Computed values

An O atom (of a hydroxyl; neighbours Ga at 1.87 Å (which has 4 O), In at 2.26 Å (5 O), In at 2.45 Å (5 O); H at 1.032 Å; 1.03 Å from the defect) at interstitial H (charge -1; as a hydroxyl; nearest metals Ga at 2.3 Å, Ga at 2.4 Å, In at 2.7 Å, In at 2.8 Å and In at 3.0 Å) in amorphous InGaZnO_x (In/Ga/Zn molar ratio 2/3/1) was studied in r2SCAN ΔSCF (remark: a learned potential made the glass; metals trap two of the electrons, and in HSE06 such forms are almost never as stable as charge +1; includes a lasting rearrangement of the glass; without the cell's charged background, about 0.2 eV higher per unit of positive charge), where its O 1s BE shift vs. mean O BE of the defect-free film equals 1.36 eV.
Within LAK ΔSCF on r2SCAN geometries, an O atom (neighbours Zn at 1.87 Å (which has 4 O), Zn at 1.88 Å (4 O), Zn at 1.93 Å (4 O); 2.94 Å from the defect) at an O vacancy (charge 0; the missing O was bonded to 2 In and 1 Zn; nearest metals In at 2.0 Å, In at 2.1 Å, Zn at 2.6 Å, Zn at 2.8 Å and Zn at 3.4 Å) in amorphous In-Zn-O with In:Zn = 1:3 (remark: not checked against measurements; a learned potential made the glass; it may ionize in a larger cell) is found to have an O 1s BE shift vs. mean O BE of the defect-free film of -0.46 eV.